r2SCAN gives an O atom (bonded to 1 In and 2 Ga; 2.92 Å from the defect) at an O vacancy (charge 0; the missing O was bonded to 3 Ga; nearest metals Ga at 1.5 Å, Ga at 1.7 Å, Ga at 2.5 Å, In at 3.0 Å and Ga at 3.3 Å) in amorphous In-Ga oxide (In:Ga = 1:1) (remark: not checked against measurements; a learned potential made the glass; with the core hole its sign may differ) an O 1s XPS binding energy shift (initial-state approximation) referenced to the mean of all O sites in the defect-free film of 0.30 eV and an initial-state ΔBE(O 1s) vs. the same atom without the defect of -0.11 eV. r2SCAN gives an O atom (bonded to 2 In and 1 Zn; 3.50 Å from the defect) at interstitial H (charge -1; as a hydroxyl; nearest metals Zn at 2.4 Å, In at 2.6 Å, In at 2.6 Å, In at 2.9 Å and Zn at 3.2 Å) in amorphous InGaZnO4 of low density (4.75 g/cm³) (remark: not checked against measurements; a learned potential made the glass; it may ionize in a larger cell; metals trap two of the electrons, and in HSE06 such forms are almost never as stable as charge +1; without the cell's charged background, about 0.2 eV higher per unit of positive charge; with the core hole its sign may differ) an O 1s XPS binding energy shift (initial-state approximation) referenced to the mean of all O sites in the defect-free film of -0.35 eV and an initial-state ΔBE(O 1s) vs. the same atom without the defect of 0.03 eV. r2SCAN predicts that an O atom (bonded to 2 In and 1 Zn; 3.31 Å from the defect) at an O vacancy holding two H (charge +2; as one H on metal and a hydroxyl; the missing O was bonded to 3 In and 1 Zn; nearest metals In at 1.9 Å, In at 2.3 Å, Zn at 2.6 Å, In at 2.8 Å and In at 3.4 Å) in amorphous InGaZnO_x (In/Ga/Zn molar ratio 10/1/1) (remark: not checked against measurements; a learned potential made the glass; without the cell's charged background, about 0.2 eV higher per unit of positive charge; with the core hole its sign may differ) has an O 1s XPS binding energy shift (initial-state approximation) referenced to the mean of all O sites in the defect-free film of -0.59 eV and an initial-state ΔBE(O 1s) vs. the same atom without the defect of -0.07 eV. r2SCAN gives an O atom (bonded to 1 In and 3 Zn; 3.16 Å from the defect) at an O vacancy (charge +2; the missing O was bonded to 3 In and 1 Zn; nearest metals Zn at 2.1 Å, In at 2.2 Å, In at 2.5 Å, In at 2.7 Å and Zn at 3.4 Å) in a-In-Zn-O (cation ratio In:Zn = 1:1) (remark: not checked against measurements; a learned potential made the glass; without the cell's charged background, about 0.2 eV higher per unit of positive charge; with the core hole its sign may differ) an O 1s XPS binding energy shift (initial-state approximation) referenced to the mean of all O sites in the defect-free film of 0.09 eV and an initial-state ΔBE(O 1s) vs. the same atom without the defect of 0.08 eV. r2SCAN gives an O atom (neighbours Ga at 1.86 Å (which has 4 O), Ga at 1.98 Å (5 O), In at 2.19 Å (6 O)) in amorphous InGaZnO_x (In/Ga/Zn molar ratio 2/1/1) (defect-free, quenched sample 6) (remark: not checked against measurements; a learned potential made the glass) an O 1s XPS binding energy shift (initial-state approximation) referenced to the mean of all O sites in the defect-free film of 0.06 eV. r2SCAN predicts that an O atom (neighbours Ga at 1.89 Å (which has 4 O), Ga at 1.90 Å (5 O), Zn at 2.01 Å (4 O), Zn at 2.45 Å (5 O)) in amorphous Ga-Zn oxide (Ga:Zn = 1:2) (defect-free, quenched sample 1) (remark: not checked against measurements; a learned potential made the glass) has an O 1s XPS binding energy shift (initial-state approximation) referenced to the mean of all O sites in the defect-free film of 0.01 eV. r2SCAN predicts that an O atom (bonded to 2 Ga and 2 Zn; 3.25 Å from the defect) at interstitial H (charge +1; as a hydroxyl; nearest metals Ga at 2.5 Å, Zn at 2.6 Å, Ga at 2.8 Å, Ga at 3.4 Å and Zn at 3.5 Å) in amorphous Ga-Zn oxide (Ga:Zn = 5:1) (remark: not checked against measurements; a learned potential made the glass; includes a lasting rearrangement of the glass; without the cell's charged background, about 0.2 eV higher per unit of positive charge; with the core hole its sign may differ) has an O 1s XPS binding energy shift (initial-state approximation) referenced to the mean of all O sites in the defect-free film of 0.19 eV and an initial-state ΔBE(O 1s) vs. the same atom without the defect of -0.26 eV. r2SCAN gives an O atom (bonded to 2 Ga and 1 Zn; 3.99 Å from the defect) at interstitial H (charge -1; as H on metal; nearest metals Zn at 1.8 Å, In at 1.9 Å, Ga at 2.7 Å, In at 3.2 Å and Ga at 3.2 Å) in amorphous InGaZnO_x (In/Ga/Zn molar ratio 1/3/2) (remark: not checked against measurements; a learned potential made the glass; usually not the lowest form at this charge; without the cell's charged background, about 0.2 eV higher per unit of positive charge; with the core hole its sign may differ) an O 1s XPS binding energy shift (initial-state approximation) referenced to the mean of all O sites in the defect-free film of 0.23 eV and an initial-state ΔBE(O 1s) vs. the same atom without the defect of -0.04 eV.